{"compound": "C1 Nb1 Zr2", "space_group": "#187", "method": "GGA-PBEsol", "density of electronic states g(E) within roughly 0.2 eV on either side of the Fermi level [states/eV per atom]": 0.996}
{"compound": "LaScCu2O2Te2", "space_group": "P4mm", "method": "BLYP+U", "remark": "doubtful", "m_h* (harmonic average over directions) [m0]": 0.450}